Within r2SCAN+rVV10 shifted to the HSE06 gap, Rb2AsH in Cmcm, no. 63 is found to have a calculated onset above band gap of 0.32 eV, an onset of direct absorption at 10 per μm of 2.61 eV, a direct absorption at 589 nm of 4.4 per μm and an efficiency of an ideal solar cell 0.5 μm thick by direct absorption of 19.0 %.
Within r²SCAN, Cu2ZrTe2S in C2/m, no. 12 is found to have a field gradient Vzz (Zr) of 4.33 ×10²¹ V/m², a field gradient's asymmetry (Zr) of 0.01, a quadrupole coupling size (Zr) of 18.4 MHz, a highest NQR line (Zr) of 5.53 MHz, a field gradient Vzz (S) of 4.80 ×10²¹ V/m² and a field gradient's asymmetry (S) of 0.57.
Within r²SCAN, Ca2AuZn6 in P-3m1 is found to have a nearest neighbours (Zn–Zn) of 2.57 Å, a nearest neighbours (Au–Zn) of 2.69 Å and a nearest neighbours (Ca–Zn) of 3.08 Å.
Mn5GeSi2 in Amm2, no. 38 was studied in r²SCAN, where its states at the Fermi level equals 0.33 per eV per atom.
BiSc6Se5 in C2/m, no. 12 was studied in r²SCAN, where its permittivity at 633 nm (ε1) equals 1.4 and its permittivity at 633 nm (ε2) equals 4.2.
Within r²SCAN, CaZn2Al2 in P4/nmm, no. 129 is found to have a plasma frequency of 6.08 eV, a rms Fermi velocity of 8.96 ×10⁵ m/s, a resistivity times mean free path of 12.3 ×10⁻¹⁶ Ω m², a lowest plasma frequency of 5.89 eV, a highest plasma frequency of 6.18 eV and a resistivity times mean free path along best axis of 11.7 ×10⁻¹⁶ Ω m².
Within r²SCAN, LaMgTl in P-62m, no. 189 is found to have a formation energy of -0.5 eV per atom.
Within r2SCAN+rVV10 shifted to the HSE06 gap, C6H3Li2N3O7 in P21 is found to have a refractive index at long wavelengths of 1.70, an electronic permittivity of 2.89, a refractive index at 589 nm of 1.73, a birefringence at long wavelengths of 0.255, a birefringence at 589 nm of 0.276 and a Abbe number of 30.
Within r²SCAN, Gd3MgPdCd2Ga2 in Amm2 is found to have an electrons per atom (filled shells, Gd 5d) of 2.2, a band centre from the Fermi level (filled shells, Gd 5d) of -1.80 eV, an electrons per atom (filled shells, Gd 4f) of 7.0, a band centre from the Fermi level (filled shells, Gd 4f) of -5.38 eV, an electrons per atom (filled shells, Pd 4d) of 9.5 and a band centre from the Fermi level (filled shells, Pd 4d) of -3.10 eV.
Within r²SCAN, HfRhAu2 in P4/nmm, no. 129 is found to have a bulk modulus of 178 GPa.
Ba4As2O in I4mm, no. 107 was studied in r2SCAN+rVV10 shifted to the HSE06 gap, where its refractive index at 589 nm (across c) equals 3.12 and its refractive index at 589 nm (along c) equals 3.35.
Within r2SCAN+rVV10, C14H14N4O4 in P-1, no. 2 is found to have an energy above hull of 243 meV/atom, a cohesive energy of 4.98 eV/atom and a density of 1.55 g/cm³.
Cs2HfTe3O12 in R-3m was studied in r²SCAN, where its field gradient Vzz (Cs) equals -1.28 ×10²¹ V/m², its field gradient's asymmetry (Cs) equals 0.00, its quadrupole coupling size (Cs) equals 0.106 MHz, its highest NQR line (Cs) equals 0.023 MHz, its field gradient Vzz (Hf) equals -13.7 ×10²¹ V/m² and its field gradient's asymmetry (Hf) equals 0.00.
Within r²SCAN, KBa2Os3O12 in R-3m is found to have a states at Fermi level with spin-orbit coupling of 0.12 per eV per atom.
Within r2SCAN+U, BiNiTaO6 in P4_2nm, no. 102 is found to have a Neel temperature of 1.0 K, a mean field temperature of 15 K and a Curie Weiss temperature of -18 K.
RbPb2Nb3O10 in P4/mmm was studied in r²SCAN, where its volume equals 15 Å³ per atom.
BaLa2Ag3 in P4/mmm, no. 123 was studied in r²SCAN, where its wavelength (dip in reflectance) equals 510 nm and its reflectance (dip in reflectance) equals 37 %.
Within r²SCAN, Ti4NiC2 in Cmcm, no. 63 is found to have a states at the Fermi level per eV per atom of its element (Ti 3d) of 0.60, a states at the Fermi level per eV per atom of its element (Ni 3d) of 0.45 and a states at the Fermi level per eV per atom of its element (C 2p) of 0.071.
Within r²SCAN, Mn3Ni4Al in I4/mmm is found to have a volume of 12 Å³ per atom.
barium gadolinium tantalate in C2/m, no. 12 was studied in HSE06, where its calculated least direct gap equals 5.01 eV and its calculated band gap with spin-orbit coupling equals 4.90 eV.
C12H17PS3 in P2_1, no. 4 was studied in r2SCAN+rVV10, where its electrons per atom (filled shells, C 2p) equals 3.2, its electrons per atom (filled shells, H 1s) equals 0.7, its band centre from the valence band top (filled shells, H 1s) equals -5.71 eV, its electrons per atom (filled shells, P 3p) equals 2.7, its electrons per atom (filled shells, S 3p) equals 4.4 and its band centre from the valence band top (filled shells, S 3p) equals -1.93 eV.
Within r²SCAN, Mg3Ni4In2 in P-3m1, no. 164 is found to have a wavelength (dip in reflectance) of 540 nm and a reflectance (dip in reflectance) of 40 %.
La2Ir3AuGa4 in P-4m2 was studied in r²SCAN, where its electrons per atom (filled shells, La 5d) equals 2.0, its band centre from the Fermi level (filled shells, La 5d) equals -2.93 eV, its electrons per atom (filled shells, La 4f) equals 0.2, its band centre from the Fermi level (filled shells, La 4f) equals -1.94 eV, its electrons per atom (filled shells, Ir 5d) equals 8.1 and its band centre from the Fermi level (filled shells, Ir 5d) equals -2.64 eV.
Within r²SCAN, YFeNi in Imma is found to have a shear modulus of 47.0 GPa, a Young's modulus of 122 GPa, a Poisson ratio of 0.30, a density of 7.00 g/cm³, a hydrostatic bulk modulus of 102 GPa and a universal anisotropy index of 0.33.